First-principles data

Task: estimate the PBE result for a (010) film of Ta<sub>2</sub>O<sub>5</sub> (tantalum(V) oxide) (thickness of about 13 Å, with substitution of the outermost O by Se).
Answer: density of states within about 0.2 eV of the Fermi level 0.356 states/eV per atom